First-principles data

[r2SCAN] lakargiite (CaZrO₃) (remark: without LO-TO splitting): top zone-centre optical mode = 770 cm^-1